O16 P3 V1 Zn6 (P1, #1), vanadium-site Os by r2SCAN, against HSE06's band edges -> position of the defect's donor level below E_CBM 2.19 eV, E_A − E_V 4.09 eV, ionisation energy of the defect's deepest level with respect to the closer band edge 2.19 eV, photon energy ħω_max at the maximum of the defect emission band 1.36 eV, classical carrier capture barrier ΔE_b 0.28 eV
Ge1 Mn1 Ti1 (P-62m, #189) by r2SCAN -> ΔH_f -0.58 eV/atom
SiTeS (P21/c) by r2SCAN+D4 -> theoretical density 3.52 g/cm³, decomposition energy ΔE_d (compound minus competing phases) 26 meV/atom
Be1 Cd1 Ge2 N4 (I-4, #82) by r2SCAN -> ΔH_f -0.30 eV/atom
TaNbTc2 (Fm-3m), (111) surface by r2SCAN -> surface energy 3.32 J m⁻²
In4 S2 Se3 (P3m1, #156) by r2SCAN+rVV10 -> theoretical density 5.19 g/cm³, decomposition energy ΔE_d (compound minus competing phases) 16 meV/atom, atomisation energy per atom 3.45 eV/atom
As2 Cd1 O8 Zr1 (C2/m, #12) by r2SCAN+rVV10, without spin-orbit coupling, over all directions -> m_e* 0.47 mₑ
Ni7 Ti3 (C2/m, #12) by r2SCAN -> net magnetization 0.00 Bohr magnetons per atom